Calculated properties

Ge3CO8 [Cmmm] by r2SCAN (remark: doubtful: it includes the strain energy of another functional's geometry) => ΔH_f -1.08 eV/atom
WTaS2Se2 [P3m1] by PET-MAD-S 1.6 (machine-learned potential) (remark: doubtful: it includes the strain energy of another functional's geometry) => ΔH_f -0.90 eV/atom
Ca3PbF8 [Cmmm] by PBE+D3 (remark: doubtful: it includes the strain energy of another functional's geometry) => ΔH_f -3.57 eV/atom
BaCaHf2O6 [P4/mmm] by r2SCAN (remark: doubtful: it includes the strain energy of another functional's geometry) => ΔH_f -3.65 eV/atom
Zn2SeTe [P3m1] by PBE+rVV10L => ΔH_f -0.51 eV/atom
LiSbZr2O6 [C2/m] by MACE-MPA-0 (machine-learned potential) => ΔH_f -2.67 eV/atom
Ru2GeSi [P21] by PBE => ΔH_f -0.43 eV/atom
Ga3InO6 [Cm] by PBEsol => ΔH_f -1.87 eV/atom